First-principles data

* ZnO, Ag–Na complex (AgZn–NaZn), charge 0, spin 1, about Cs symmetry, nucleus: Na with 4 O at 2.17 to 2.24 Å, part of the defect, 3.2 Å from the atom with the most spin: r2SCAN on HSE06 geometries (remark: the isotropic part lacks core polarization) isotropic ²³Na hyperfine coupling a -1.70 MHz, axial ²³Na hyperfine coupling b (A∥ = a + 2b) 0.42 MHz